Calculated properties

Formula & Symmetry & System & Theory & Result \\
\hline
bare, unpassivated (110) GaAs & - & surface Ga atom (bonded to 3 As, and to P of the adsorbate; 0.5 Å below the adsorbate-free surface's top heavy atom) beside intact adsorbed PH3, 0.74 nm⁻² coverage & r2SCAN on r2SCAN+rVV10 geometries & Bader charge of Ga (ground state) 0.69 e; Bader charge of Ga (with the core hole, counting its charge) 0.63 e \\
β-Ga2O3 & C2/m & N on O's site next to S on O's site, charge -1, on the O site with 4 Ga at 1.87 to 2.07 Å and the O site with 3 Ga at 1.84 to 1.94 Å & r²SCAN & Bader charge of Ga (mean over 2 atoms 3.3 Å from the defect's centre, the higher in value of 2 sorts there) 1.91 e; Bader charge of O (mean over 2 atoms 3.8 Å from the defect's centre) -1.31 e; Bader charge of O (mean over 2 atoms 3.9 Å from the defect's centre) -1.30 e \\